With r²SCAN+rVV10, we obtain for Al<sub>2</sub>S<sub>6</sub>TaZn (P1) a maximum local magnetic moment of 0.10 μ_B, a saturation magnetisation μ_0M_s of 0.00 T, an absolute spin polarisation at the Fermi level of 47 % and a lowest energy among non-FM spin configurations, referenced to FM of 6 meV per magnetic atom. With r²SCAN+U, we obtain for Cu<sub>2</sub>O<sub>3</sub>Sr (I4<sub>1</sub>/amd) a net magnetic moment μ of 0.00 μB per atom. With r²SCAN+rVV10, we obtain for BiSb (R3m) (no spin) a calculated E<sub>g</sub> of 0.00 eV. With DFT (r2SCAN), we obtain for CuMgMo<sub>2</sub>N<sub>3</sub> (P-3m1) a net magnetic moment μ of 0.00 μB per atom. Calculations on Hf<sub>3</sub>Mn<sub>3</sub>Sn<sub>5</sub> (P6<sub>3</sub>/mmc) with the learned potential PET-OMATPES, at its own relaxed structure and not DFT's yield a MLIP-relaxed volume of 20.01 Å3/atom, a MLIP formation energy (MLIP-relaxed structures) of -0.244 eV atom⁻¹ and a MLIP energy above competing phases (MLIP-relaxed structures) of 34 meV atom⁻¹. Calculations on Si<sub>2</sub>Tl<sub>5</sub> (Imma) with DFT (r2SCAN) yield a calculated density of 9.37 g/cm3, a formation energy with respect to competing phases of 38 meV atom⁻¹, an energy of cohesion of 2.78 eV atom⁻¹ and a D(E<sub>F</sub>) of 0.34 per eV per atom. With r²SCAN+rVV10, we obtain for BiC (Fmmm) a formation energy of 0.24 eV atom⁻¹. With r²SCAN+rVV10, we obtain for AlMoNbO<sub>7</sub> (P1) an average volume per atom of 10.7 Å3/atom. Calculations on FMoS<sub>4</sub>V (P1) with r²SCAN+rVV10 yield a calculated density of 3.90 g/cm3, a formation energy with respect to competing phases of 73 meV atom⁻¹, an energy of cohesion of 4.74 eV atom⁻¹ and a D(E<sub>F</sub>) of 0.25 per eV per atom. With r²SCAN+U+rVV10, we obtain for MoO<sub>7</sub>V<sub>2</sub> (P2<sub>1</sub>/c) a formation energy of -2.20 eV atom⁻¹. With DFT (r2SCAN), we obtain for Ba3NiTe4 (Cmcm) an average volume per atom of 38.6 Å3/atom. Calculations on Co<sub>2</sub>Pd<sub>13</sub>Ti<sub>5</sub> (C2/m) with DFT (r2SCAN) yield an average volume per atom of 14.4 Å3/atom. With r²SCAN+U+rVV10, we obtain for CCoFO<sub>3</sub> (P-1) a net magnetic moment μ of 0.00 μB per atom. Calculations on MnN<sub>2</sub>Ti (P3m1) with hybrid DFT (HSE06) yield a calculated smallest direct band-gap energy E<sub>g</sub>,dir of 1.85 eV. Calculations on Al<sub>5</sub>GeO<sub>16</sub>SiV<sub>3</sub> (P1) with hybrid DFT (HSE06) yield a formation energy of -2.78 eV atom⁻¹. Calculations on CrTiO4 (Cmmm) with DFT (r2SCAN) yield a calculated density of 4.54 g/cm3, a formation energy with respect to competing phases of 53 meV atom⁻¹, an energy of cohesion of 5.96 eV atom⁻¹ and a D(E<sub>F</sub>) of 0.13 per eV per atom.